Calculated properties

r2SCAN run on tetragonal Al1 Ga1 O6 Te1 (No. 113), (100) surface, 6.9 Å thick film finished: ionization energy = 8.08 eV
PBE run on tetragonal Ag1 Cl2 Na1 (No. 123), (110) surface, 11.0 Å thick film finished: ionization energy = 5.03 eV
PBE run on cubic gallium(III) antimonide, (110) surface, 13.2 Å thick film finished: ionization energy = 4.50 eV; vs experiment: ionisation energy 4.76 eV (single crystal, (110) face, photoelectric threshold)
PBE run on orthorhombic Mg1 Pb1 S2 (No. 59), (010) surface, 17.1 Å thick film finished: ionization energy = 4.64 eV
HSEsol run on tetragonal Al1 As3 Ga2 (No. 119), (100) surface, 8.1 Å thick film finished: ionization energy = 5.60 eV
rSCAN run on rhombohedral ordered AlP0.5As0.5 (No. 160), (11-20) surface, 7.9 Å thick film finished: ionization energy = 5.89 eV
PBEsol run on monoclinic Al2 In2 N3 P1 (No. 8), (010) surface, 3.5 Å thick film finished: ionization energy = 5.76 eV
PBE+D3(BJ) run on monoclinic Mo1 S3 Se3 W2 (No. 8), sheet, 1L (remark: doubtful) finished: ionization energy = 5.52 eV